Computed values

formula, space group, theory, wavelength of the dip in reflectivity [nm], reflectance at the local minimum of the reflection spectrum [%]
YAg2SnCl8, P2/m, r²SCAN+rVV10, 660, 7
Ti10ZnSb5, I422, DFT (r2SCAN), 470, 39